Simulation summary

Within DFT (r2SCAN), ZnTiAs2O6 (space group Cm) is found to have a longitudinal piezoelectric e constant maximised over direction of 1.40 C/m², a highest longitudinal piezoelectric charge constant d of 37.0 pC/N, a maximum shear piezoelectric charge constant of 77.4 pC/N, a hydrostatic charge coefficient dh (absolute value) of 14.1 pC/N, a largest longitudinal open-circuit electric field per unit uniaxial stress of 262 mV m/N and a maximum k_t² of 17.6 %.

Within r2SCAN+rVV10 and r2SCAN, BaCaAuBi (space group F-43m) is found to have a longitudinal piezoelectric e constant maximised over direction of 0.39 C/m², a hydrostatic charge coefficient dh (absolute value) of 0.0 pC/N, a maximum k_t² of 1.0 % and a thin-film piezo coefficient e31f (max.) of 0.69 C/m².

IrAsTe (space group P213) was studied in DFT (r2SCAN), where its longitudinal piezoelectric e constant maximised over direction equals 0.17 C/m², its highest longitudinal piezoelectric charge constant d equals 1.0 pC/N, its maximum shear piezoelectric charge constant equals 1.7 pC/N, its hydrostatic charge coefficient dh (absolute value) equals 0.0 pC/N, its largest longitudinal open-circuit electric field per unit uniaxial stress equals 5.0 mV m/N and its maximum k_t² equals 0.1 %.

CaGeTe2 (space group Pm) was studied in r2SCAN+rVV10 and r2SCAN, where its longitudinal piezoelectric e constant maximised over direction equals 1.17 C/m², its highest longitudinal piezoelectric charge constant d equals 24.8 pC/N, its maximum shear piezoelectric charge constant equals 63.2 pC/N, its hydrostatic charge coefficient dh (absolute value) equals 9.9 pC/N, its largest longitudinal open-circuit electric field per unit uniaxial stress equals 87.1 mV m/N and its maximum k_t² equals 6.7 %.

Sc2(SeO3)3·3H2O (space group R3c) was studied in DFT (r2SCAN), where its longitudinal piezoelectric e constant maximised over direction equals 0.71 C/m², its highest longitudinal piezoelectric charge constant d equals 14.0 pC/N, its maximum shear piezoelectric charge constant equals 14.2 pC/N, its hydrostatic charge coefficient dh (absolute value) equals 11.6 pC/N, its largest longitudinal open-circuit electric field per unit uniaxial stress equals 177 mV m/N and its maximum k_t² equals 11.6 %.

SrSiO3 (space group P212121) was studied in DFT (r2SCAN), where its longitudinal piezoelectric e constant maximised over direction equals 0.12 C/m², its highest longitudinal piezoelectric charge constant d equals 1.6 pC/N, its maximum shear piezoelectric charge constant equals 4.0 pC/N, its hydrostatic charge coefficient dh (absolute value) equals 0.0 pC/N, its largest longitudinal open-circuit electric field per unit uniaxial stress equals 18.3 mV m/N and its maximum k_t² equals 0.1 %.

ordered Cd0.8Zn0.2S (space group R3m) was studied in DFT (r2SCAN), where its longitudinal piezoelectric e constant maximised over direction equals 0.29 C/m², its highest longitudinal piezoelectric charge constant d equals 5.4 pC/N, its maximum shear piezoelectric charge constant equals 9.7 pC/N, its hydrostatic charge coefficient dh (absolute value) equals 0.5 pC/N, its largest longitudinal open-circuit electric field per unit uniaxial stress equals 63.6 mV m/N and its maximum k_t² equals 1.0 %.

Within r2SCAN+U and HSE06, γ-NaFeO2 is found to have a longitudinal piezoelectric e constant maximised over direction of 0.00 C/m², a highest longitudinal piezoelectric charge constant d of 0.0 pC/N, a maximum shear piezoelectric charge constant of 0.5 pC/N, a hydrostatic charge coefficient dh (absolute value) of 0.0 pC/N, a largest longitudinal open-circuit electric field per unit uniaxial stress of 0.0 mV m/N and a maximum k_t² of 0.0 %.

Within DFT (r2SCAN), La2Cu2O2SeS (space group P4mm) is found to have a longitudinal piezoelectric e constant maximised over direction of 0.19 C/m², a highest longitudinal piezoelectric charge constant d of 2.0 pC/N, a maximum shear piezoelectric charge constant of 4.3 pC/N, a hydrostatic charge coefficient dh (absolute value) of 1.6 pC/N, a largest longitudinal open-circuit electric field per unit uniaxial stress of 11.4 mV m/N and a maximum k_t² of 0.2 %.

BaSr3Sb2O (space group I4mm) was studied in r2SCAN+rVV10 and r2SCAN, where its longitudinal piezoelectric e constant maximised over direction equals 1.00 C/m², its highest longitudinal piezoelectric charge constant d equals 19.2 pC/N, its maximum shear piezoelectric charge constant equals 19.7 pC/N, its hydrostatic charge coefficient dh (absolute value) equals 9.0 pC/N, its largest longitudinal open-circuit electric field per unit uniaxial stress equals 116 mV m/N and its maximum k_t² equals 9.7 %.

Within DFT (r2SCAN), CaBi2TiO6 (space group R3) is found to have a longitudinal piezoelectric e constant maximised over direction of 4.09 C/m², a highest longitudinal piezoelectric charge constant d of 152 pC/N, a maximum shear piezoelectric charge constant of 303 pC/N, a hydrostatic charge coefficient dh (absolute value) of 34.0 pC/N, a largest longitudinal open-circuit electric field per unit uniaxial stress of 127 mV m/N and a maximum k_t² of 34.5 %.

K2Se3 (space group Cmc21) was studied in r2SCAN+rVV10 and r2SCAN, where its longitudinal piezoelectric e constant maximised over direction equals 0.39 C/m², its highest longitudinal piezoelectric charge constant d equals 10.8 pC/N, its maximum shear piezoelectric charge constant equals 16.8 pC/N, its hydrostatic charge coefficient dh (absolute value) equals 10.0 pC/N, its largest longitudinal open-circuit electric field per unit uniaxial stress equals 116 mV m/N and its maximum k_t² equals 4.1 %.